DFT results

compound	case	method	remark	Zn–S nearest-neighbour bond length for charge -4 [Å]	Δr(Zn) from the lattice site, q = -4 [Å]
2H-MoS₂	Mo-site Zn (Zn_Mo)	DD-RSH-CAM	this charge state isn't settled	2.44	0.02